[r2SCAN] HfZr2Rh2CuAl3 (space group #38): volume per atom = 17 Å^3/atom
[r2SCAN] LaPd5 (space group #65): absorption cross section per particle volume (C_abs/V) for a small sphere immersed in water, 400 to 700 nm = 15 μm²/μm³, absorption cross section per particle volume (C_abs/V) for a small sphere immersed in water, 700 to 1350 nm = 5.1 μm²/μm³
[r2SCAN+U+rVV10] Tl2CoBr4 (space group #11): Tl 6s orbital occupancy per atom = 2.0, band center ε_6s − E_VBM of occupied Tl states = -3.45 eV, Tl 6p orbital occupancy per atom = 0.8, Co 3d orbital occupancy per atom = 7.3, band center ε_3d − E_VBM of occupied Co states = -3.30 eV, Br 4p orbital occupancy per atom = 5.4
[r2SCAN] ZrPd5Pt6 (space group #71): volume per atom = 15 Å^3/atom
[r2SCAN+rVV10] Cs2TaI4Cl2 (space group #12): volume per atom = 39 Å^3/atom
[HSE06] Li3AgCl4 (space group #31): calculated minimum direct energy gap = 5.20 eV, calculated Eg^SOC = 5.13 eV
[r2SCAN+rVV10] C2H4CuN8O2 (space group #2): me* (DOS) = 5.4 m₀, effective density of states in the conduction band at 300 K = 3.2e+20 cm⁻³, energy offset of the next same-spin conduction band = 0.01 eV, energy distance to the bottom of the conduction band of opposite spin = 2.38 eV, hole effective mass = 9.1 m₀, density-of-states mass md* for holes = 7.6 m₀
[r2SCAN shifted to the HSE06 gap] CmTiO3Cl (space group #12): nb(589 nm) = 2.09, principal index of refraction at λ = 589 nm with vibration direction 44° from c = 2.09, refractive index at 589 nm for light polarized at 27° to a = 2.13